Simulation summary

* GaN channel with an a-Mg0.6Sr0.4O0.61N0.26 dielectric: r2SCAN meta-GGA (remark: a learned potential made the glass) mass density of the insulator 3.533 g/cc, optical permittivity of the dielectric 4.024